Calculated properties

At the r²SCAN level, yttrium ruthenate (Y2Ru2O7) in Fd-3m shows a dν/dP of the highest-wavenumber mode of 5.0 cm-1/GPa, a −∂ln ν/∂ln V for the topmost phonon mode of 1.50, a γ_min for phonon modes with ω ≥ 50 cm-1 of 0.46 and an incompressibility of 208 GPa.
At the r²SCAN level, Ti7VN8 in Fm-3m (at 300 K) (remark: metallic, and in good metals electrons carry most of the heat; the lattice part leaves out scattering by electrons, so may be too high) shows a κ_lat of 53 W m-1 K-1, a lattice contribution to thermal conductivity in the isotopically pure limit of 61 W m-1 K-1, a κL at 100 nm grain size of 19 W m-1 K-1, a thermal diffusivity α (lattice only) of 16 mm²/s, a CV of 3.24 MJ/(m³ K) and a heat-capacity-weighted anharmonic linewidth-to-frequency ratio in percent of 1.2.